PuIn3 intermetallic [Pm-3m]; hybrid DFT (HSE06) (remark: not the ground state; doubtful); aggregate compressional wave velocity V_P 2.446 km s⁻¹; transverse sound velocity v_t of the polycrystalline aggregate 0.939 km s⁻¹; Debye temperature (elastic) 108.2 K